Crystal, Symmetry, Case, Method, Remark, Principal ⁷⁷Se hyperfine coupling constant (smallest in magnitude) [MHz], Principal value of A(⁷⁷Se) of intermediate magnitude [MHz], Selenium-77 hyperfine interaction tensor eigenvalue with the largest absolute value [MHz]
quartz (silicon(IV) oxide), "P3_221, #154", "selenium at the oxygen position, charge +1, spin 1/2, about C1 symmetry, nucleus: Se with 2 Si at 2.28 to 2.30 Å, part of the defect and with the most spin", HSE06 hybrid DFT, the isotropic part lacks core polarization; in a test radical the isotropic part was over 25% off the all-electron value, -445, -453, 853